With revPBE, we obtain for the (11-20) surface plane of CoNiSi4 (R-3m, no. 166) (5.7 Å slab) (remark: doubtful: it includes the strain energy of another functional's geometry) a γ_surf of 1.52 J/m². With SCC-DFTB (tight binding), we obtain for the (0001) surface plane of hcp Ag (P6_3/mmc, no. 194) (7.1 Å slab) a γ_surf of 1.08 J/m². In the lab, Ag (Fm-3m) shows a mean surface energy of 1.14 J/m² (crystal-vapour). With PET-MAD-S 1.6 (machine-learned potential), we obtain for the (101) surface of L10 PdZn (P4/mmm) (8.9 Å film) a γ_surf of 1.24 J/m². Calculations on the (111) surface plane of PbF2 (Fm-3m, no. 225) (10.4 Å slab) with PBE yield a γ_surf of 0.20 J/m². With PBEsol, we obtain for the (11-20) surface plane of Hf2Ti2C3N (R-3m, no. 166) (7.9 Å slab) a γ_surf of 3.44 J/m². Calculations on the (11-20) surface plane of Mg2Zn2S3Se (P3m1, no. 156) (3.9 Å slab) with PET-OMAD-S (machine-learned potential) yield a γ_surf of 0.38 J/m². With r2SCAN, we obtain for the (110) surface plane of SrSnP (P4/nmm, no. 129) (9.2 Å slab) a γ_surf of 0.42 J/m². Calculations on the (11-20) surface of Zn2SSe (R3m) (7.8 Å film) with PBEsol yield a γ_surf of 0.43 J/m².